| crystal | space group | system | functional | theoretical bandgap energy [eV] |
|---|---|---|---|---|
| CuScSrTe₃(010) surface | P2₁/m, no. 11 | 8.4 Å film | HSE06 | 2.1 |